monoclinic Hf₃TaS₂Te₅Se in #6 (+1.5% biaxial strain in the (010) plane) was studied in LDA, where its DOS near EF (about ±0.4 eV) equals 0.410 states/eV per atom.
hexagonal Zr₃TiSb₂As₂ in #187 was studied in LDA, where its DOS near EF (about ±0.4 eV) equals 0.397 states/eV per atom.
triclinic PtMoO₄ in #2 was studied in PBEsol, where its DOS near EF (about ±0.4 eV) equals 0.352 states/eV per atom and its configurational energy (P2/c ordering taken as zero) equals 19.85 meV/atom.
Within r²SCAN+rVV10, trigonal HfZr₄Se₅Te₅ in #156 is found to have a DOS near EF (about ±0.4 eV) of 0.220 states/eV per atom.
Within HSE06, CaPdSi in P21/c is found to have a DOS near EF (about ±0.4 eV) of 0.300 states/eV per atom.
Within HSEsol, monoclinic Co₂Ag₂CuIr in #12 is found to have a DOS near EF (about ±0.4 eV) of 0.301 states/eV per atom, a spin polarization around the Fermi energy of -22.37 % and a largest on-site spin moment of 2.303 Bohr magnetons.
Within TPSS, orthorhombic Hf₃TiTa₄Si₄ in #38 is found to have a DOS near EF (about ±0.4 eV) of 0.504 states/eV per atom.
Within HSE06+D3(BJ), C8H6N2O2Te4 in P-1 (+1% biaxial strain in the (010) plane) is found to have a DOS near EF (about ±0.4 eV) of 0.062 states/eV per atom, a ΔE vs. the undeformed cell of 0.307 meV/atom and an average in-plane stress (tensile positive) of 0.233 GPa.
Ni4CuSe8 in F-43m was studied in AM05, where its DOS near EF (about ±0.4 eV) equals 0.603 states/eV per atom.
orthorhombic Sn₁₃C in #44 was studied in PBEsol, where its DOS near EF (about ±0.4 eV) equals 0.192 states/eV per atom.
hexagonal NpAlGa in #191 (P6/mmm order with 20% unlike pairs) was studied in HSE06, where its DOS near EF (about ±0.4 eV) equals 0.531 states/eV per atom, its spin polarization around the Fermi energy equals 15.89 % and its largest on-site spin moment equals 3.837 Bohr magnetons.
rhombohedral Ta₂Co₃NiSi₆ in #160 was studied in mBEEF, where its DOS near EF (about ±0.4 eV) equals 0.340 states/eV per atom.
Within v2-sregTM, monoclinic Fe₂CoMn₃ in #10 (at 4 GPa) is found to have a DOS near EF (about ±0.4 eV) of 1.102 states/eV per atom and a largest on-site spin moment of 1.467 Bohr magnetons.
orthorhombic Bi₂SbS₄ in #74 (+2% uniaxial strain along [100]) was studied in LDA, where its DOS near EF (about ±0.4 eV) equals 0.350 states/eV per atom.
Within HSE06, tetragonal Au₁₅AgSn₄ in #123 is found to have a DOS near EF (about ±0.4 eV) of 0.287 states/eV per atom.
Within SCAN+rVV10, rhombohedral AmAs in #166 (remark: not the ground state) is found to have a DOS near EF (about ±0.4 eV) of 2.025 states/eV per atom and a largest on-site spin moment of 6.437 Bohr magnetons.
Within r²SCAN+D3(BJ)-ATM, rhombohedral Ag₅PdAl₉ in #146 (+1.2% biaxial strain in the (10-10) plane) is found to have a DOS near EF (about ±0.4 eV) of 0.257 states/eV per atom.
Within rev-vdW-DF2, triclinic Pt₂S₂SeTe in #1 (Cm order with 46% unlike pairs) is found to have a DOS near EF (about ±0.4 eV) of 0.290 states/eV per atom.
orthorhombic W₃VS₆Te₂ in #44 was studied in r2SCAN, where its DOS near EF (about ±0.4 eV) equals 0.288 states/eV per atom.
Zr6Co4AgAu in I4/mmm was studied in r2SCAN, where its DOS near EF (about ±0.4 eV) equals 1.090 states/eV per atom.
Within WC, triclinic Fe₉Al₈In₄ in #1 is found to have a DOS near EF (about ±0.4 eV) of 0.624 states/eV per atom, a spin polarization around the Fermi energy of -35.48 % and a largest on-site spin moment of 2.060 Bohr magnetons.
trigonal Mn₂FePd₉ in #164 (on the lattice of Mn2FeNi9) was studied in r2SCAN, where its DOS near EF (about ±0.4 eV) equals 0.580 states/eV per atom, its spin polarization around the Fermi energy equals 2.57 % and its largest on-site spin moment equals 3.755 Bohr magnetons.
Within r2SCAN, tetragonal YBa₂Cu₃O₆ (remark: doubtful) is found to have a DOS near EF (about ±0.4 eV) of 0.348 states/eV per atom.
Within PBEsol+D3(BJ)+U, EuHg in R-3m is found to have a DOS near EF (about ±0.4 eV) of 0.782 states/eV per atom, a spin polarization around the Fermi energy of 19.02 % and a largest on-site spin moment of 6.803 Bohr magnetons.